Simulation summary

[r²SCAN + spin-orbit coupling + Boltzmann transport with a constant mean free path] CaNi4Sn2 (space group I4/mcm), r2SCAN structure (remark: not checked against measurements): three-axis-averaged transverse orbital Δρ/ρ(0) at Bℓ = 100 T nm (ℓ the mean free path) = 3.0 %, three-axis-averaged transverse orbital Δρ/ρ(0) at Bℓ = 1000 T nm (ℓ the mean free path) = 54 %, longitudinal orbital MR ratio [ρ(B) − ρ(0)]/ρ(0) at Bℓ = 100 T nm, three-axis mean = 1.3 %, longitudinal orbital MR ratio [ρ(B) − ρ(0)]/ρ(0) at Bℓ = 1000 T nm, three-axis mean = 24 %
[r²SCAN+rVV10] bare (111) face of copper, reaction [C4H9S]* + HfI4 → I* + [C4H9S]HfI3 at a full inhibitor layer of butanethiol (bound by BuSH → C4H9S* + ½ H2; 6.1 per nm²), cell footprint 1.48 nm² (remark: a surface atom is drawn up, over an unknown barrier; an inhibitor lifts off the surface, over an unknown barrier; includes a rearrangement of the surface): TS bond length of the reacting Hf–S pair = 2.39 Å, TS bond length of the reacting Hf–I pair = 3.63 Å, TS bond length of the reacting I–Cu pair = 2.76 Å
[r²SCAN on r²SCAN+rVV10 geometries] a free-standing (011) film of 8 cation layers cut from polar orthorhombic (Pca21) ZrO2, polar axis c, with 3 × (O replaced by NH) on each face per 38 Å² cell (remark: not checked against measurements): total energy of the corresponding bulk phase relative to the bulk m-phase (P21/c) = 50.0 meV per cation
[GGA-PBEsol] cobalt disilicide (space group Fm-3m), randomly distributed P_Si substitutional defects, 18% of Si sites, equivalent to 12.1 per 100 total lattice sites: density of states at the Fermi level = 0.29 states/(eV atom)
[DD-PBE0] an O vacancy in amorphous In-Ga-Zn oxide (In:Ga:Zn = 4:2:3) (remark: a learned potential made the glass; not checked against measurements; leaves out sites that trap nothing; some of its traps are shallow in r2SCAN, and may ionise in a larger cell): standard deviation of the (+2/0) charge transition level over sites = 0.39 eV, σ of ε(+2/0) over sites, after any downhill hop at each charge = 0.31 eV, std. dev. over sites of the (+2/0) charge-state transition level, both charges at a fixed site = 0.27 eV
[r²SCAN + Landauer transport] Σ5 (210)[001] symmetric tilt GB in CsCl-type NiAl with P on Ni sites, segregant areal density 2.73 nm^-2 (remark: this method missed its lab check on pure metals' clean boundaries; may not be converged): RA_doped − RA_clean = 0.383 fΩ m², RA = 1.20 fΩ m², average electron reflection coefficient = 55.0 %, area-normalized Landauer conductance = 0.4581 ×10¹⁵ S/m²
[r²SCAN + T-matrix and Boltzmann transport] corundum (aluminium oxide), substitutional Ce on the Al site, q = +1, n_def = 1 × 10²⁰ cm⁻³, no scattering by free carriers (remark: this method missed its lab check on dopants that give free carriers; the defect's scattering is probably a little low): mode-averaged phonon-defect scattering rate at 2 THz with only the interatomic force constants (IFCs) perturbed = 0.81 ns⁻¹, mode-averaged phonon-defect scattering rate at 3 THz with only the interatomic force constants (IFCs) perturbed = 4.7 ns⁻¹, mode-averaged phonon-defect scattering rate at 4 THz with only the interatomic force constants (IFCs) perturbed = 20 ns⁻¹, mode-averaged phonon-defect scattering rate at 6 THz with only the interatomic force constants (IFCs) perturbed = 180 ns⁻¹, mode-averaged phonon-defect scattering rate at 8 THz with only the interatomic force constants (IFCs) perturbed = 170 ns⁻¹, mode-averaged phonon-defect scattering rate at 12 THz with only the interatomic force constants (IFCs) perturbed = 180 ns⁻¹
[r²SCAN+rVV10//rev-vdW-DF2] elementary step cyclo[CH(SiH)CHCHCHCH]* → cyclo[CH(Si)CHCHCHCH]* + H* on ScSi(010) (Sc/Si termination, lattice parameters c < a < b) (remark: the same calculation in rev-vdW-DF2 missed its lab check; the program warned about an electronic state): activation energy from the adsorbed reactant = 0.50 eV
[transition-state theory on r²SCAN+rVV10] clean rutile SnO2(110) surface, ligand transfer O* + Hhfac → O-H* + hfac*, which hands hfac to a top Sn atom (originally bonded to 5 O), simulation cell with a 1.29 nm² cross-section parallel to the surface (remark: not checked against measurements; a lower path may exist; sensitive to the slab's thickness): log10 of the surface reaction rate constant in s⁻¹ at 150 °C, from the adsorbed state = 10.8, log10 of the surface reaction rate constant in s⁻¹ at 250 °C, from the adsorbed state = 11.3, log10 of the surface reaction rate constant in s⁻¹ at 350 °C, from the adsorbed state = 11.6
[r²SCAN ΔSCF on HSE06 geometries] SiO2 on polar 4H-SiC surfaces, C atom (bonded to 3 Si at 1.78 to 1.79 Å; 0.0 Å from the defect's centre; 0.8 Å into the 4H-SiC from the interface at the C face (000-1) of 4H-SiC) at a C dangling bond (backed by three Si) (charge -1; 0.8 Å into the 4H-SiC from the interface at the C face (000-1) of 4H-SiC) in a stack (remark: atoms' shifts narrowly missed their lab check; one small model of the interface): EB(C 1s, with defect) − EB(C 1s, same atom without defect) = -2.39 eV
[ωB97M-V//ωB97X-D3(BJ)] electron-induced heterolytic cleavage LaH2(OH) → LaH(OH)⁺ + H⁻ in the gas phase (remark: not checked against measurements): reaction threshold energy from thermochemistry at 0 K = 7.37 eV
[DD-RSH-CAM] B-Ta2O5 (space group C2/c), interstitial B (remark: a lower state may be missing; a less sure level; this method missed its lab check): E(3+/2+) - E_VBM = 4.72 eV, E_CBM - E(3+/2+) = 0.93 eV, E(2+/+) - E_VBM = 5.48 eV, E_CBM - E(2+/+) = 0.18 eV
[PBE0-D3(BJ)/SMD//B3LYP-D4 with no outer waters] ligand exchange [Co(H2O)6]²⁺ + C2H2O2S²⁻ ⇄ [Co(C2H2O2S)(H2O)4]⁰ + 2 H2O in aqueous medium, ligand, in any protonation state: thioglycolate (remark: the same calculation in ωB97M-V/SMD missed its lab check; the method's mean absolute error on like measurements is 8.8 log units): log10 of the association constant at 25 °C = 22.9
[r²SCAN+rVV10//PBE0-D3(BJ)] the gas-phase reaction Al(C2H5)2(dmap) → Al(CH3N(CH2)CH2CH(CH3)O)(C2H5) + C2H6, dmap: 1-dimethylamino-2-propoxide (remark: not checked against measurements): molar reaction enthalpy at 298 K = 93.5 kJ/mol
[r²SCAN+rVV10] bare (110) face of molybdenum, tetrakis(dimethylamido)hafnium adsorbed, cell footprint 1.12 nm²: minimum Hf(molecule)–Mo(surface) distance = 2.95 Å, minimum N(molecule)–Mo(surface) distance = 2.30 Å, maximum relative elongation of the molecule's Hf–N bonds on adsorption = 7 %, Bader net charge of the adsorbate = -0.42 e
[r²SCAN+rVV10] tetragonal (P42/nmc) HfO2 with Al on 3.12% of the cation sites and Ta on 3.12% of the cation sites, stress-free, one quasi-random Hf30AlTaO64 cell (remark: the tetragonal cell is distorted, and is tetragonal only on average): Al effective coordination number = 4.0, average bond distance of Al to its bonded neighbors = 1.813 Å, Hf effective coordination number = 6.4, average bond distance of Hf to its bonded neighbors = 2.122 Å, Ta effective coordination number = 5.4, average bond distance of Ta to its bonded neighbors = 1.976 Å
[r²SCAN] amorphous In-Ga-Zn oxide (In:Ga:Zn = 3:1:2), O atom (bonded to 2 In and 1 Ga; 2.64 Å from the defect) at an O vacancy holding two H (charge +2; as one H on metal and a hydroxyl; the missing O was bonded to 2 In and 1 Ga; nearest metals Ga at 1.8 Å, In at 2.2 Å, In at 2.4 Å, Ga at 3.4 Å and Zn at 3.5 Å) (remark: not checked against measurements; a learned potential made the glass; without the cell's charged background, about 0.2 eV higher per unit of positive charge; with the core hole its sign may differ): initial-state O 1s core-level shift (CLS) from the mean O binding energy in the defect-free film = -0.05 eV, initial-state O 1s core-level shift (CLS) from the same atom's binding energy in the pristine structure = 0.06 eV
[ωB97M-V//r²SCAN+rVV10] NH3 adsorbed on low-cristobalite SiO2(101) with a surface F density of 4.9 nm⁻², 0.61 intact molecules per nm² (remark: not checked against measurements): adsorption energy, negative when adsorption is favourable = -0.33 eV
[ωB97M-V//r²SCAN+rVV10] CO on a Ge(100)-(2×1) slab whose dimers each hold one OH and one H, with all OH on the same side of the row, coverage 0.78 per nm², reacted: CHO2 (with OH from the surface, on Ge) (remark: not checked against measurements; other products may be lower): energy of reactive adsorption from the gas phase, negative for exothermic adsorption = -0.84 eV
[HSE06] rutile TiO2 (space group P42/mnm), Cr on Ti's site (remark: a charge may not be stable; this method missed its lab check on levels): zero-phonon line for electron capture in charge state 0 = 2.40 eV, Franck–Condon shift for electron capture at charge 0 = 0.90 eV, mean energy of the phonons coupled to electron capture by a center of charge 0 = 84 meV, lower bound on the Huang–Rhys factor S for electron capture in charge state 0 = 10.8, classical barrier for nonradiative electron capture in the 0 charge state = 0.62 eV, photoluminescence peak energy for radiative recombination of a conduction-band electron with the defect in charge state 0 = 1.50 eV
[optB88-vdW//rev-vdW-DF2] the reaction SiFI3* → SiI3* + F* on Si-terminated TaSi2(10-12) (remark: not checked against measurements): reaction energy with each species adsorbed separately = -0.82 eV
[LAK on r²SCAN geometries] amorphous oxide of In and Zn in the atomic ratio 1:1, O atom (bonded to 3 In and 1 Zn; 2.59 Å from the defect) at interstitial H (charge -1; as H on metal; nearest metals Zn at 1.6 Å, In at 1.9 Å, Zn at 2.4 Å, Zn at 2.7 Å and In at 2.8 Å) (remark: such values missed their lab check; a learned potential made the glass; usually not the lowest form at this charge): ¹⁷O NMR quadrupolar coupling parameter C_Q = 2.13 MHz
[r²SCAN+rVV10] N2O adsorbed at the bare (110) facet of InP, coverage 0.68 per nm², reacted: split into N2 (unbound) and O (on P), 1 N-O bond opened (remark: this method missed its lab check; other products may be lower): energy of reactive adsorption from the gas phase, negative for exothermic adsorption = -2.39 eV
[r²SCAN] amorphous oxide of Ga and Zn in the atomic ratio 1:1, H atom (of a hydroxyl; nearest O at 0.970 and 2.48 Å; its O has Zn at 1.95 Å (which has 4 O), Zn at 1.95 Å (4 O), Zn at 2.35 Å (4 O)) at interstitial H (charge +1; as a hydroxyl; nearest metals Zn at 2.3 Å, Zn at 2.4 Å, Zn at 2.5 Å, Zn at 2.8 Å and Zn at 3.2 Å) (remark: such values missed their lab check, which had only other elements; a learned potential made the glass): C_Q(²H) = 0.287 MHz, electric-field-gradient (EFG) asymmetry η = 0.04
[transition-state theory on rev-vdW-DF2//r²SCAN+rVV10] bare (110) face of tungsten, tricarbonyl(trimethylenemethane)ruthenium adsorbed on a full inhibitor layer of trimethoxy(propyl)silane (bound by Si(nPr)(OMe)3 → SiC5H13O2* + CH2O* + ½ H2; 2.0 per nm²), less one molecule per cell,, cell footprint 1.48 nm², gas pressure set to 10 Pa (remark: not checked against measurements; the adsorbed molecule has taken so much charge that it has all but reacted; the reference layer relaxed to a lower form; with estimated vibrations): log10(equilibrium coverage) of the molecularly adsorbed species at 250 °C, as a fraction of sites and with reactions neglected = 0.0
[r²SCAN] (111) ISF in zb-CdTe0.667Se0.333 (random alloy), no solute enrichment or depletion (remark: this method missed its lab check): planar fault energy = 6.3 mJ/m²
[PBEsol on HSE06 geometries] hafnon (hafnium orthosilicate), Si-on-Hf antisite defect, charge +1, spin 1/2, about C1 symmetry, nucleus: Hf with 8 O at 2.06 to 2.52 Å, 2.15 Å from the atom with the most spin (remark: a lower, rearranged state exists): Voronoi atomic spin population ρ = -0.007 electrons
[r²SCAN+rVV10 on rescaled rev-vdW-DF2 geometries] As in place of one Al atom 4.7 Å below the Al(111) surface (remark: the same calculation in rev-vdW-DF2 missed its lab check on pure metals): energy change on replacing one aluminum atom with arsenic drawn from gaseous AsH3 less 3/2 H2, the removed atom going to solid aluminum = 0.01 eV
[GGA-PBEsol] Pt (space group Fm-3m), free-standing 0.46 nm diameter [110] nanowire, 3 atoms per repeat (remark: functionals differ widely on its moments; its moments gain little, and may vanish with more k-points): density of states at the Fermi level = 2.20 states/(eV atom)
[r²SCAN+rVV10] wurtzite GaN doped with 8.33% Lu on the cation sites, (0001) film, biaxial strain ε = -1%, one quasi-random cation arrangement in a Ga44Lu4N48 cell (remark: this method missed its lab check): ε∞ perpendicular to c = 5.46, ε∞ (E ∥ c) = 5.69
[HSE06] Mo_Hf defect in a free-standing 1T-HfS2 monolayer (remark: such sites, shapes and spins missed their lab check): total magnetic moment (spin only) in charge state +2 = 0.0 μB, shortest Mo–S interatomic distance at charge +2 = 2.25 Å, Bader charge of the Mo atom in charge state +2 = 1.77 e, total magnetic moment (spin only) in charge state +1 = 1 μB, shortest Mo–S interatomic distance at charge +1 = 2.21 Å, Bader charge of the Mo atom in charge state +1 = 1.70 e
[RPBE ΔSCF on r²SCAN+rVV10 geometries] TiSi2(001) (Strukturbericht C54, clean surface), C atom (bonded to 3 H and N; one of 6 alike) of intact adsorbed HfCp(NMe2)3, 0.64 nm⁻² coverage (remark: its lab check passed, but had no case like this; the thin slab distorts; the surface is metastable, as it has a lower form; partly dissociated, with a bond stretched by over 18%; the hole is probably overscreened in this small cell; a charge-transfer final state, so the main line may lie higher): C 1s core-level binding energy relative to EF (calibrated against one experimental peak) = 285.99 eV